formula; case; method; remark; adsorbate binding energy Eb (more negative = stronger binding) [eV]
α-cristobalite SiO2(101) (4.9 single silanols per nm²) with adsorbed GaCl3; intact molecule, surface coverage 0.61 nm^-2; r2SCAN+rVV10; "this method missed its lab check; counts from the monomer, though the vapour can be largely dimers"; -1.30